orthorhombic Ta$_2$O$_5$ (No. 65), tantalum-site iron (FeTa), 1 in 8
functional: DFT (r2SCAN)
total spin moment per cell: 3 Bohr magnetons
largest on-site spin moment: 2.170 Bohr magnetons

(1 1 0)-oriented tetragonal Ti$_3$MoRh$_2$ surface (No. 123), 6.6 Å film
functional: hybrid DFT (HSE06)
WF: 4.35 eV

monoclinic PdNi$_7$Ge$_4$ (No. 6), nickel-site iron (FeNi) (site 2 of 7), 1 in 14
functional: PET-OMat-S (machine-learned potential)
substitution energy: 0.58 eV

TaW5Mo6 (Immm)
functional: vdW-DF3-opt2
near-Fermi-level density of states (DOS, window half-width ≈ 0.4 eV): 0.509 states/eV per atom

trigonal In$_2$Ga$_2$P$_3$As (No. 156), neutral indium-on-phosphorus antisite defect (InP) (site 5 of 6), 48-atom cell
functional: r²SCAN+D3(BJ)
computed energy gap between occupied and unoccupied states: 0.000 eV

Zr2RuPd (P4/mmm)
functional: PET-OMat-S (machine-learned potential)
C$_{44}$: 35.96 GPa
Poisson's ratio ν$_H$ in the Hill approximation: 0.392
v$_L$ (polycrystal): 4.700 km/s
transverse sound velocity v$_t$ of the polycrystalline aggregate: 1.978 km/s
Debye temperature from elastic constants: 253.2 K

(0 0 1)-oriented orthorhombic SrNi$_2$Ga$_2$ surface (No. 70), 9.4 Å film
functional: hybrid DFT (HSE06)
computed bandgap energy: 0.00 eV

rhombohedral In$_6$Al$_2$P$_7$Sb (No. 160), neutral phosphorus-on-indium antisite defect (PIn) (site 4 of 6), 48-atom cell, from the pure elements
functional: DFT (PBEsol)
ΔE$_f$: 0.75 eV

(0 0 1)-oriented scheelite-type ScVO$_4$ surface (No. 88), 5.3 Å film
functional: HISS
VBM depth below vacuum: 9.68 eV

monoclinic RuRhFe$_2$P$_4$ (No. 6)
functional: MACE-MPA-0 (machine-learned potential)
mean atomic volume: 12.5 Å³ per atom

monoclinic RbCaVI$_4$Cl$_2$ (No. 5)
functional: PET-OMat-S (machine-learned potential)
transverse sound velocity v$_t$ of the polycrystalline aggregate: 0.980 km/s
Debye temperature from elastic constants: 95.33 K

rhombohedral Pd$_8$AuSn$_6$ (No. 148), neutral tin vacancy defect (VSn), 30-atom cell, from the pure elements
functional: DFT (r2SCAN)
ΔE$_f$: 2.16 eV

tetragonal La$_{14}$YAl (No. 123), neutral lanthanum vacancy defect (VLa) (site 3 of 5), 32-atom cell
functional: r²SCAN+rVV10+SOC
near-Fermi-level density of states (DOS, window half-width ≈ 0.4 eV): 1.439 states/eV per atom

(0 1 0)-oriented monoclinic Y$_5$TiN$_6$ surface (No. 12), 5.0 Å film
functional: DFT (PBEsol)
WF: 2.40 eV

monoclinic Rh$_6$CuAl$_5$ (No. 12)
functional: DFT (r2SCAN)
near-Fermi-level density of states (DOS, window half-width ≈ 0.4 eV): 0.268 states/eV per atom

rhombohedral NaRhSe$_2$ (No. 166)
functional: DFT (PBEsol)
minimum optical phonon frequency ω$_{min}$ at the Γ point (imaginary modes negative): 113.2 cm⁻¹

tetragonal Fe$_4$Co$_4$PtNi (No. 99), iron-site chromium (CrFe) (site 1 of 4), 1 in 16
functional: DFT (PBEsol)
remark: doubtful
total spin moment per cell: 74.03 Bohr magnetons

orthorhombic ordered CdSe$_{0.6}$Te$_{0.4}$ (No. 44)
functional: LMBJ
m$_h$* (harmonic average over directions): 0.408 mₑ

(1 1 0)-oriented tetragonal RhPtCu$_4$ surface (No. 123), 3.8 Å film
functional: DFT (PBEsol)
γ$_{surf}$: 2.11 J/m^2

trigonal Ba$_3$ZrFe$_2$O$_9$ (No. 164)
functional: PET-OMat-S (machine-learned potential)
C$_{44}$: 65.76 GPa
Poisson's ratio ν$_H$ in the Hill approximation: 0.249

tetragonal CaNiRuGe$_2$ (No. 119), neutral nickel-on-germanium antisite defect (NiGe), 25-atom cell, from the pure elements
functional: DFT (r2SCAN)
ΔE$_f$: 1.78 eV

monoclinic ZrNi$_2$Si$_3$ (No. 12), silicon-site antimony (SbSi) (5-fold site), 1 in 24
functional: hybrid DFT (HSE06)
substitution energy: 1.00 eV

tetragonal La$_2$Pd$_2$PAsO$_2$ (No. 99)
functional: PBEsol+DMFT
maximum PM-phase persistent d-shell moment: 0.031 Bohr magnetons
max. instantaneous d moment: 0.805 Bohr magnetons

(0 0 1)-oriented tetragonal Hf$_2$Sn surface (No. 139), 9.6 Å film
functional: rev-vdW-DF2
WF: 4.05 eV